First-principles data

MgCu2-type SrAl2(110) slab (Fd-3m, no. 227), a half-occupied layer of Al termination above SrAl | DFT-r2SCAN | surface energy 0.88 J/m2
In3CrF6(11-20) slab (R-3, no. 148), In termination above In, 4 F, In and F | r2SCAN+U | surface energy 0.22 J/m2
Ni20AlB14(111) slab (Fm-3m, no. 225), B termination above 3 Ni | DFT-r2SCAN | surface energy 2.15 J/m2
ordered Mg0.2Hg0.8Te(1110) slab (I-4m2, no. 119), MgHg4Te5 termination above MgHg4Te5 | r2SCAN+rVV10 | surface energy 0.30 J/m2
YFe2Ge2 (I4/mmm), (103) surface, ending in Fe over Ge | DFT-r2SCAN | surface energy 1.24 J/m2
Ti6In2O(100) slab (C2/m, no. 12), TiIn termination above 2 Ti | DFT-r2SCAN | surface energy 1.68 J/m2
IOF3(001) slab (P212121, no. 19), F termination above F and I | r2SCAN+rVV10 | surface energy 0.18 J/m2
Al4(P2S6)3(201) slab (C2, no. 5), 2 S (out of 3 S) termination above P, 3 S, Al, S (out of 3 S) and P | r2SCAN+rVV10 | surface energy 0.36 J/m2
NaBr·2H2O (P21/c), (010) surface, ending in H (out of HO) over O (out of HO) and H | r2SCAN+rVV10 | surface energy 0.32 J/m2
B2 ScMg(111) slab (Pm-3m, no. 221), a half-occupied layer of Mg termination above Sc | DFT-r2SCAN | surface energy 1.34 J/m2
Cr2GeC MAX phase (P63/mmc), (10-10) surface, ending in Ge (out of Cr2Ge) over 2 Cr (out of Cr2Ge) and 2 C | DFT-r2SCAN | surface energy 1.60 J/m2
B1 ScN(110) slab, a half-occupied layer of ScN termination above ScN | DFT-r2SCAN | surface energy 2.13 J/m2
Ni5Al3(110) slab (Cmmm, no. 65), a half-occupied layer of NiAl termination above Ni | DFT-r2SCAN | surface energy 2.29 J/m2
AgIn3As2Se2(001) slab (P-4m2, no. 115), a half-occupied layer of Ag termination above Se | r2SCAN+rVV10 | surface energy 0.31 J/m2
Zn2Te3O8(111) slab (C2/c, no. 15), Te termination above ZnO3 | DFT-r2SCAN | surface energy 0.37 J/m2
CuMg2GaS4(001) slab (I-42m, no. 121), a half-occupied layer of Mg termination above 2 S | DFT-r2SCAN | surface energy 1.05 J/m2